Calculated properties

Compound & Symmetry & Case & Method & Remark & Result & expt. \\
\hline
rocksalt SnTe & - & point defect Hf(Sn), 1 out of 16 & DFT-r2SCAN & - & theoretical largest gap near EF 0.563 eV; theoretical gap between the highest occupied and lowest unoccupied levels 0.000 eV & undoped SnTe (Fm-3m): band gap = 0.18 eV \\
La8Ga2Si & P-1 & point defect V(La)^{0} (next to 1 Ga, 3 La and 2 Si), 33-atom cell, μi = μi(pure element) & DFT (LDA) & doubtful: it includes the strain energy of another functional's geometry & formation energy E_f 0.99 eV & - \\
Ti4SbN2S(11-20) slab & P-6m2 & d_slab = 6.4 Å & DFT-r2SCAN & - & nearest-neighbor distance averaged over all atoms 2.169 Å; film thickness (nucleus to nucleus) 5.672 Å; shortest interatomic distance 1.968 Å & - \\
ordered In0.5Ga0.5P & P-4m2 & point defect Sn(Ga) (site 3 of 3), 1 out of 8 & DFT-r2SCAN & - & lattice parameter a 4.052 Å; c 22.79 Å; average of the 4 shortest interatomic distances from the doping site 2.557 Å; relative variation of the volume per atom 2.101 % & - \\
TaZn2Al5 & C2/m & - & DFT-PBEsol & - & heat of formation -0.08 eV per atom & - \\
CaV2O5 & P21/m & - & r2SCAN50 & - & theoretical largest gap near EF 8.044 eV; theoretical gap between the highest occupied and lowest unoccupied levels 8.044 eV; largest on-site spin moment 1.039 μ_B & - \\
In5AsSb4 & Cm & - & r2SCAN+rVV10 & - & theoretical gap between the highest occupied and lowest unoccupied levels 0.023 eV & - \\
Ti6C2N(001) slab & P42/mnm & d_slab = 9.2 Å & DFT-r2SCAN & - & electronic DOS in a window of about ±0.2 eV centered on the Fermi energy 0.806 states/eV per atom & - \\
Mo2AlC(11-20) slab & R3m & d_slab = 7.5 Å & r2SCAN+SOC & - & electronic DOS in a window of about ±0.2 eV centered on the Fermi energy 0.670 states/eV per atom & - \\
tetragonal scheelite BiVO4 & I41/a & Nb substituting for Bi, 1 in 4 & DFT-PBEsol & - & substitutional energy -1.76 eV & - \\
ScPdNi4 & F-43m & - & PET-OMat-S (machine-learned potential) & - & G_VRH 76.82 GPa; modulus of elasticity (Hill average) 198.4 GPa; C11 249.4 GPa; C12 113.2 GPa; C44 83.23 GPa; polycrystalline Poisson's ratio ν (Hill average) 0.291 & - \\
LaYAl2O6 & Imm2 & - & DFT-PBEsol & - & E_mix (ref. LaAlO3 and YAlO3, both Imma) 13.13 meV/atom & - \\
SrCaNI & R-3m & - & DFT-PBEsol & - & average volume per atom 24.0 Å3/atom & - \\
YRh4Ga6 & P-6m2 & point defect Fe(Rh) (10-fold site), 1 out of 12 & DFT-r2SCAN & - & electronic DOS in a window of about ±0.4 eV centered on the Fermi energy 0.423 states/eV per atom & - \\
AlBAs2 & P1 & - & DFT-HSE06 & - & theoretical largest gap near EF 1.316 eV; theoretical gap between the highest occupied and lowest unoccupied levels 1.316 eV & - \\
HfPtPdCu(100) slab & I-4m2 & d_slab = 5.9 Å & SOGGA & - & theoretical energy band gap 0.00 eV & - \\
Ba2LuWO6(110) slab & Fm-3m & d_slab = 11.7 Å & DFT-r2SCAN & - & surface energy σ 1.34 J m⁻² & - \\
ZrTi3V2C6 & C2/m & - & GAM & doubtful: it includes the strain energy of another functional's geometry & heat of formation -0.08 eV per atom & - \\
LaYGa2Al2(11-20) slab & P-3m1 & d_slab = 6.4 Å & PET-MAD-S 1.6 (machine-learned potential) & - & surface energy σ 1.39 J m⁻² & - \\
Sc4C2SbTe & P-6m2 & - & DFT-PBEsol & - & C33 192.4 GPa; C44 66.96 GPa; polycrystalline Poisson's ratio ν (Hill average) 0.247; speed of sound (longitudinal, polycrystalline) 6.013 km s⁻¹; transverse acoustic velocity vT in polycrystalline form 3.483 km s⁻¹; θD^el 443.0 K & - \\
ZrTiC(001) slab & C2/m & d_slab = 10.8 Å & SOGGA & - & electronic DOS in a window of about ±0.2 eV centered on the Fermi energy 0.914 states/eV per atom & - \\
TaAu5(100) slab & C2/m & d_slab = 17.9 Å & vdW-DF3-opt1 & - & WF 4.78 eV & - \\
PdCuGaO4 & Imma & point defect V(Ga)^{0}, supercell size: 28 atoms & DFT-r2SCAN & - & average outward breathing displacement of the defect's nearest neighbours 0.152 Å; maximum displacement of a host atom from its unrelaxed position 0.210 Å & - \\
SrFeRhAs2(100) slab & I-4m2 & d_slab = 4.0 Å & r2SCAN+rVV10 & - & theoretical energy band gap 0.00 eV & - \\